First-principles data

An unsupported 1.38-nm-thick nanosheet with (111) faces, made of cubic aluminum [Fm$\bar{3}$m] (6 monolayers) was studied in RPBE on rescaled r2SCAN geometries, where its N(E$_{F}$) equals 0.450 states/(eV atom).

An unsupported 0.32-nm-thick nanosheet with (11$\bar{2}$0) faces, made of hexagonal palladium silicide [P$\bar{6}$2m] (5 atomic planes, asymmetric terminations, upper surface ending in Pd and cut 0.44 Å above the next Pd plane) was studied in PBEsol on rescaled r2SCAN geometries, where its N(E$_{F}$) equals 0.471 states/(eV atom).

Within r2SCAN meta-GGA, a freestanding NW (wire axis ∥ [100], D = 0.83 nm) of cubic titanium nitride [Fm$\bar{3}$m] (modeled as a periodic Ti$_{12}$N$_{12}$ cell of 24 atoms) is found to have a N(E$_{F}$) of 0.340 states/(eV atom).

Randomly distributed H interstitials in cubic ruthenium aluminide [Pm$\bar{3}$m] (defect-to-lattice-site ratio 2.8:100) was studied in LDA on PBEsol geometries, where its N(E$_{F}$) equals 0.74 states/(eV atom).

Within PBEsol on rescaled r2SCAN geometries, a free-standing 1.07 nm thick (0001) film of Ru [P63/mmc] (5 atomic layers, with 7.9 Cl atoms/nm² adsorbed in an ordered layer on the top face) is found to have a density of states at the Fermi energy per conductor atom of 1.09 states/(eV atom).

A free-standing 0.46 nm diameter [010] nanowire of PtSi [Pnma] (4 atoms per repeat, as Pt2Si2) was studied in RPBE on rescaled r2SCAN geometries (remark: the relaxation wasn't fully converged; functionals differ widely on its moments; its moments gain little, and may vanish with more k-points), where its N(E$_{F}$) equals 0.929 states/(eV atom).

An unsupported 2.36-nm-thick nanosheet with (001) faces, made of tetragonal niobium arsenide [I4$_{1}$md] (16 atomic planes, top and bottom surfaces differ, upper one terminated by Nb) was studied in PBEsol on rescaled r2SCAN geometries, where its N(E$_{F}$) equals 0.361 states/(eV atom).

A random distribution of Al on the Hf sublattice of cubic hafnium nitride [Fm$\bar{3}$m] (24% of Hf sites, equivalent to 12.0 per 100 total lattice sites) was studied in r2SCAN on PBEsol geometries, where its N(E$_{F}$) equals 0.22 states/(eV atom).

A free-standing 0.39 nm thick (001) film of MoSi2 [I4/mmm] (3 atomic layers, both faces Si-terminated and cut 1.29 Å above the next Mo layer) was studied in RPBE on rescaled r2SCAN geometries (remark: the relaxation wasn't fully converged; functionals differ widely on its moments), where its N(E$_{F}$) equals 1.20 states/(eV atom).

the amorphous phase of Ir$_{65}$Si$_{35}$ (melt-and-quench method) was studied in r2SCAN on PBEsol geometries (remark: not fully relaxed; a learned potential made the glass), where its DOS at the Fermi level equals 0.51 states/(eV atom).

Within PBEsol on rescaled r2SCAN geometries, an unsupported 1.71-nm-thick nanosheet with (001) faces, made of tetragonal tantalum phosphide [I4$_{1}$md] (12 atomic planes, top and bottom surfaces differ, upper one terminated by Ta) (remark: functionals differ widely on its moments) is found to have a N(E$_{F}$) of 0.480 states/(eV atom).

Within PBEsol on rescaled r2SCAN geometries, a free-standing 0.62 nm diameter [0001] nanowire of TaN [P-6m2] (8 atoms per repeat, as Ta4N4) (remark: partly reconstructed from the ideal cut) is found to have a N(E$_{F}$) of 0.265 states/(eV atom).

Within r2SCAN meta-GGA, a free-standing 1.35 nm diameter [110] nanowire of CuAl2 [I4/mcm] (84 atoms per repeat, as Al56Cu28) is found to have a N(E$_{F}$) of 0.387 states/(eV atom).

Within DFT (PBEsol), a random distribution of Sc on the Al sublattice of cubic ScAl [Pm$\bar{3}$m] (12% of Al sites, equivalent to 6.1 per 100 total lattice sites) (remark: run without spin, though such a defect may be magnetic) is found to have a N(E$_{F}$) of 0.75 states/(eV atom).

A free-standing 0.62 nm thick (100) film of Au [Fm-3m] (3 atomic layers) was studied in RPBE on rescaled r2SCAN geometries, where its N(E$_{F}$) equals 0.319 states/(eV atom).

A free-standing 0.85 nm diameter [100] nanowire of TiAl [P4/mmm] (indices of the four-atom cell, 14 atoms per repeat, as Al7Ti7) was studied in r2SCAN meta-GGA (remark: magnetic here, unlike the bulk, perhaps spuriously), where its N(E$_{F}$) equals 0.347 states/(eV atom).

An unsupported 1.06-nm-thick nanosheet with (110) faces, made of cubic IrAl [Pm$\bar{3}$m] (slab of 5 atomic layers, ordered O adlayer (7.9 atoms/nm²) on the top surface) was studied in PBEsol on rescaled r2SCAN geometries, where its density of states at the Fermi energy per conductor atom equals 0.277 states/(eV atom).

the amorphous phase of Rh$_{65}$N$_{35}$ (melt-and-quench method) was studied in DFT (PBEsol) (remark: some light atoms bonded to each other; partly a metal with trapped N2 molecules; not fully relaxed; a learned potential made the glass), where its DOS at the Fermi level equals 0.77 states/(eV atom).

Randomly distributed B interstitials in cubic tantalum [Im$\bar{3}$m] (defect-to-lattice-site ratio 12.0:100) was studied in r2SCAN on PBEsol geometries, where its N(E$_{F}$) equals 0.91 states/(eV atom).

A freestanding NW (wire axis ∥ [010], D = 1.28 nm) of orthorhombic nickel monosilicide [Pnma] (modeled as a periodic Ni$_{18}$Si$_{18}$ cell of 36 atoms) was studied in r2SCAN meta-GGA, where its N(E$_{F}$) equals 0.402 states/(eV atom).

Within LDA on PBEsol geometries, a random distribution of Al on the Au sublattice of cubic purple plague [Fm$\bar{3}$m] (17% of Au sites, equivalent to 5.8 per 100 total lattice sites) is found to have a N(E$_{F}$) of 0.27 states/(eV atom).

Randomly distributed H interstitials in cubic scandium trialuminide [Pm$\bar{3}$m] (defect-to-lattice-site ratio 5.8:100, DFT site search used to set the initial position) was studied in LDA on PBEsol geometries (remark: the interstitials may not be on their most stable site), where its N(E$_{F}$) equals 0.34 states/(eV atom).

A freestanding NW (wire axis ∥ [100], D = 0.55 nm) of cubic trimolybdenum silicide [Pm$\bar{3}$n] (modeled as a periodic Mo$_{6}$Si$_{2}$ cell of 8 atoms) was studied in RPBE on rescaled r2SCAN geometries, where its N(E$_{F}$) equals 0.586 states/(eV atom).

Site-exchange disorder in tetragonal Ru$_{2}$Al$_{3}$ [I4/mmm] (LRO parameter 0.00, ordered = 1, random = 0) was studied in LDA on PBEsol geometries (remark: run without spin, though such a defect may be magnetic; the lattice partly rebuilt itself on relaxing; a cell changed shape, which a film might not allow), where its N(E$_{F}$) equals 0.54 states/(eV atom) and its ΔE per atom with respect to the ideal crystal equals 0.325 eV per atom.

Site-exchange disorder in cubic Mo$_{3}$Al [Pm$\bar{3}$n] (LRO parameter 0.50, ordered = 1, random = 0) was studied in LDA on PBEsol geometries, where its N(E$_{F}$) equals 0.65 states/(eV atom) and its ΔE per atom with respect to the ideal crystal equals 0.186 eV per atom.

the amorphous phase of Al$_{2}$Lu (melt-and-quench method) was studied in LDA on PBEsol geometries (remark: a learned potential made the glass), where its DOS at the Fermi level equals 0.55 states/(eV atom) and its energy above the Fd-3m crystal equals 0.229 eV/atom.

Within DFT (PBEsol), randomly distributed H interstitials in cubic nickel disilicide [Fm$\bar{3}$m] (defect-to-lattice-site ratio 2.9:100) is found to have a N(E$_{F}$) of 0.23 states/(eV atom).

Within LDA on PBEsol geometries, the amorphous phase of Hf$_{2}$Si (melt-and-quench method) (remark: not fully relaxed; a learned potential made the glass) is found to have a DOS at the Fermi level of 0.75 states/(eV atom) and an energy above the I4/mcm crystal of 0.310 eV/atom.

Within r2SCAN meta-GGA, a free-standing 0.89 nm thick (111) film of Ir [Fm-3m] (4 atomic layers) is found to have a N(E$_{F}$) of 1.02 states/(eV atom).

A freestanding NW (wire axis ∥ [2$\bar{1}$$\bar{1}$0], D = 0.48 nm) of hexagonal tantalum disilicide [P6$_{2}$22] (modeled as a periodic Ta$_{2}$Si$_{4}$ cell of 6 atoms) was studied in r2SCAN meta-GGA (remark: partly reconstructed from the ideal cut), where its smeared DOS at E$_{F}$ (Fermi level inside the gap) equals 0.0532 states/(eV atom).

Within LDA on PBEsol geometries, site-exchange disorder in tetragonal tungsten disilicide [I4/mmm] (LRO parameter 0.50, ordered = 1, random = 0) (remark: the lattice partly rebuilt itself on relaxing; a cell changed shape, which a film might not allow) is found to have a N(E$_{F}$) of 0.36 states/(eV atom) and a ΔE per atom with respect to the ideal crystal of 0.432 eV per atom.

Within r2SCAN meta-GGA, a free-standing 1.9 nm thick (111) film of Ag [Fm-3m] (8 atomic layers) is found to have a N(E$_{F}$) of 0.266 states/(eV atom).